Calculated properties

At the PET-MAD-S 1.6 (machine-learned potential) level, In$_2$GeTe [I$\bar{4}$2d, no. 122] ((001)-plane biaxial strain: +1.6%, cell clamped out of plane) shows a frequency of the lowest Γ-point optical mode (negative values denote imaginary frequencies) of 42.78 cm^-1.
According to r²SCAN-L, the Co-Hf-V compound Co$_4$Hf$_3$V [Im$\bar{3}$m, no. 229] has a cell volume per atom of 15.0 Å3/atom.
At the GGA-PBEsol level, the Nb-Ti-Rh compound Nb$_3$TiRh$_2$ [P4mm, no. 99] shows a formation energy of -0.31 eV per atom.
At the r²SCAN+SOC level, the La-Mg-Ga compound La$_4$Mg$_3$Ga [R$\bar{3}$m, no. 166] shows a formation energy of -0.25 eV per atom.
According to GGA-PBEsol, the Ti-Mo-W-Al compound TiMoWAl [P4mm, no. 99] has a formation energy of -0.20 eV per atom.
According to HSE, the Ba-Pt-Ga compound Ba$_2$Pt$_3$Ga [Pmm2, no. 25] (remark: without LO-TO splitting) has a top zone-centre optical mode of 219 cm^-1.
According to HSE, ScTaO$_4$ (scandium tantalate) [I4$_1$/amd, no. 141] has a formation energy of -3.16 eV per atom.
At the r²SCAN level, Ti$_3$N$_4$ (titanium(IV) nitride) [Pnma, no. 62] (remark: without LO-TO splitting) shows a top zone-centre optical mode of 805 cm^-1.